Simulation summary

According to ωB97M-V//ωB97X-D3(BJ), gaseous Al(OH2) (name: aquaaluminium) (remark: a structure keeps a stray imaginary mode; the neutral has a lower form) has an E(cation//cation) − E(cation//neutral) of -0.03 eV.
At the ωB97M-V//ωB97X-D3(BJ) level, gaseous NbBr5 (name: niobium pentabromide) shows a ΔE_relax (cation, neutral geometry → rearranged cation geometry) of -1.02 eV and a change in anion energy upon geometry optimization from the neutral structure of -0.29 eV.